At the r2SCAN+rVV10 level, the reaction Se-Se + CH3OH → Se-OCH3 + H-Se of one molecule with one Se-Se bond in GeSe2 (amorphous) (at one 2.38 Å bond picked for a low transition state, with the attacked Se bonded to 1 Ge and 1 Se, and the leaving Se to 1 Ge and 1 Se at an angle of 96° to the bond, before the molecule comes) (remark: a learned potential made the glass) shows a Bader charge on Se at the site of attack of -0.24 e and a Bader charge of the leaving selenium of -0.28 e.